At the PBEsol level, BaPt2P3 (barium platinum phosphide) (P21/c) shows an average distance d_avg from Pt to the 4 nearest atoms of 2.332 Å.
At the r²SCAN+rVV10 level, PtSeO3 (P21/m) shows an average distance d_avg from Pt to the 4 nearest atoms of 2.016 Å.